Simulation summary

Task: estimate the DFT (PBEsol) result for monoclinic Cd1 Pb3 Se4 [C2/m, monoclinic] (-0.75% biaxial strain in the (010) plane).
Answer: computed band gap 0.61 eV